DFT results

r2SCAN meta-GGA run on zinc blende GaAs (space group F4̄3m, No. 216), (Liᵢ–Zn_{Ga}) defect complex, charge 0, atom: Zn with 4 As at 2.43 to 2.50 Å and 1 Li at 2.79 Å, part of the defect finished: Bader charge of Zn (ground state) = 0.52 e
r2SCAN meta-GGA run on an extra Zn atom in amorphous WO3, charge +2, mean over cells' lowest sites (remark: a learned potential made the glass) finished: Bader charge of Zn = 1.46 e, net spin moment = 0.0 μB
r2SCAN meta-GGA run on zinc interstitial in amorphous W₄N, seeded in the largest open-volume sites and relaxed, site-averaged (remark: a learned potential made the glass) finished: Bader charge of Zn (at the easiest hop's saddle) = 0.04 e, Bader volume of Zn (at the easiest hop's saddle) = 12.1 Å³, magnetic moment of Zn (at the easiest hop's saddle) = 0 μB, distance from Zn to its nearest atom (at the easiest hop's saddle) = 2.07 Å